According to HSE06 ΔSCF on r2SCAN+rVV10 geometries, a surface O atom (bonded to Si, and to Mn of the adsorbate; accepting an H bond from O; 0.4 Å below the adsorbate-free surface's top heavy atom) beside the adsorbed product of the step O-H* + MnCp2 → O-Mn(C5H5)* + CpH on α-cristobalite SiO2(101) surface with 4.9 single silanol groups per nm² (coverage 0.61 per nm²) (remark: its lab check passed, but had no case like this; the product may have lower forms) has an O 1s core ionization energy (relative to the vacuum level of the surface with no adsorbate, calibrated using one experimental peak) of 536.16 eV and a XPS chemical shift of O 1s from the substrate component of -1.79 eV.
According to rev-vdW-DF2//r2SCAN+rVV10, HCOOH(ads) on bare monoclinic-phase HfO2(001) (coverage 0.95 per nm², reacted: split into CHO2 (on Hf) and H (on O), 1 O-H bond opened) (remark: the surface is metastable, as it has a lower form; other products may be lower) has an energy of reactive adsorption from the gas phase, negative for exothermic adsorption of -2.95 eV.
At the r2SCAN on r2SCAN+rVV10 geometries level, an N atom (bonded to 2 H and C, and to Cu of the surface) of intact adsorbed aniline on bare Cu(100) surface (coverage 0.99 per nm²) shows a ground-state partial charge on N from Bader analysis of -1.25 e, a Bader charge of N with the core hole (hole charge included) of -1.31 e and a core-hole-induced increase in the adsorbate's Bader electron count (overestimates CT) of 0.64.
According to r2SCAN on HSE06 geometries, a nickel dopant on an aluminum site in α-Al2O3 [R-3c, No. 167] (charge 0, spin 1/2, about C1 symmetry, nucleus: Ni with 6 O at 1.87 to 2.01 Å, part of the defect and with the most spin) has a local spin population from Voronoi analysis of 0.853 electrons.